Calculated properties

gaseous SbMe2(NCO) (name: (isocyanato)dimethylantimony) was studied in G0W0@ωB97X-D3(BJ)//ωB97X-D3(BJ) (remark: not checked against measurements), where its binding energy of occupied level 8 (counted from the highest, with levels of like energy grouped) equals 15.4 eV, its binding energy of occupied level 9 (counted from the highest, with levels of like energy grouped) equals 15.4 eV, its binding energy of occupied level 10 (counted from the highest, with levels of like energy grouped) equals 16.9 eV, its binding energy of occupied level 11 (counted from the highest, with levels of like energy grouped) equals 18.6 eV, its binding energy of occupied level 12 (counted from the highest, with levels of like energy grouped) equals 22.5 eV and its binding energy of occupied level 13 (counted from the highest, with levels of like energy grouped) equals 23.2 eV.
Within G0W0@ωB97X-D3(BJ)//ωB97X-D3(BJ), gaseous Al(iBu) (name: isobutylaluminium) (remark: not checked against measurements) is found to have a binding energy of occupied level 8 (counted from the highest, with levels of like energy grouped) of 15.0 eV, a binding energy of occupied level 9 (counted from the highest, with levels of like energy grouped) of 16.0 eV, a binding energy of occupied level 10 (counted from the highest, with levels of like energy grouped) of 18.6 eV, a binding energy of occupied level 11 (counted from the highest, with levels of like energy grouped) of 21.5 eV, a binding energy of occupied level 12 (counted from the highest, with levels of like energy grouped) of 22.4 eV and a binding energy of occupied level 13 (counted from the highest, with levels of like energy grouped) of 25.3 eV.
gaseous SnBrI3 (name: bromotriiodotin) was studied in G0W0@ωB97X-D3(BJ)//ωB97X-D3(BJ) (remark: not checked against measurements), where its binding energy of occupied level 8 (counted from the highest, with levels of like energy grouped) equals 22.1 eV and its binding energy of occupied level 9 (counted from the highest, with levels of like energy grouped) equals 24.3 eV.
Within G0W0@ωB97X-D3(BJ)//ωB97X-D3(BJ), gaseous Sn(OH)4 (name: tetrahydroxotin) (remark: not checked against measurements) is found to have a binding energy of occupied level 8 (counted from the highest, with levels of like energy grouped) of 30.7 eV and a binding energy of occupied level 9 (counted from the highest, with levels of like energy grouped) of 31.3 eV.